Simulation summary

| Formula | Symmetry | Case | Theory | Result |
|---|---|---|---|---|
| Al5Sb4P | Cc, No. 9 | - | r2SCAN+rVV10 | calculated density 3.99 g/cm^3; E_hull (compound itself excluded from the hull) 31 meV atom⁻¹; cohesive energy of the solid 3.65 eV/atom |
| Hf2Pd | I4/mmm | no spin | r2SCAN | enthalpy of formation -0.5 eV/atom |
| Li3BaCuTe3 | Pmm2, No. 25 | - | AFQMC on cohesion (with the RPA's size correction) | cohesive energy from auxiliary-field quantum Monte Carlo 3.37 eV/atom; relative correlation contribution to the cohesive energy 36 % |
| KLaTaMoO6 | P1, No. 1 | - | r2SCAN | highest magnetic moment on any atom 1.47 Bohr magnetons; saturation magnetic polarisation Js 0.00 T; FM stabilisation energy against the most favourable competing order -84 meV per magnetic atom |
| MgSn24S53 | Cm | - | r2SCAN+rVV10 | calculated density 4.03 g/cm^3; E_hull (compound itself excluded from the hull) 38 meV atom⁻¹; cohesive energy of the solid 3.67 eV/atom |
| Ni2TaSi | P63/mmc | - | r2SCAN | theoretical E_gap 0.0 eV |
| Cr2Ge | P-3m1, No. 164 | double counting: fixed, kelvin: 600 | PBEsol+DMFT at 600 K with a fixed double counting, paramagnetic | DMFT gap in the paramagnetic phase 0.0 eV; maximum persistent local magnetic moment along one axis in the paramagnetic state (DMFT) 3.70 Bohr magnetons; largest DMFT instantaneous on-site magnetic moment (z component) 3.94 Bohr magnetons |
| Pb3InSe3Br | Pm-3m, No. 221 | - | r2SCAN+rVV10 | cell volume per atom 29 Å³ per atom |
| RbAgF3 | Pm-3m, No. 221 | (100) face | r2SCAN | surface energy σ 0.4 J/m^2 |
| Mg5Co2Ni6Zn3 | R-3m, No. 166 | - | r2SCAN | cell volume per atom 13 Å³ per atom |
| Co2MnO5(OH) | Pnma | - | r2SCAN | magnetic moment 0.2 μ_B/atom |
| NaCu2O2 | Pnma | - | r2SCAN+U | calculated density 5.12 g/cm^3; E_hull (compound itself excluded from the hull) -38 meV atom⁻¹ |
| Ga8C | P21/c, No. 14 | - | r2SCAN | cell volume per atom 19 Å³ per atom |
| RuCu3Si3 | C2/m, No. 12 | - | r2SCAN | enthalpy of formation -0.2 eV/atom |
| MoMn2C2 | Cmcm | - | r2SCAN | calculated density 7.11 g/cm^3; cohesive energy of the solid 5.48 eV/atom; N(EF) 0.455 per eV per atom |
| NiIrCl5 | P-1, No. 2 | - | r2SCAN+U+rVV10 | enthalpy of formation -0.7 eV/atom |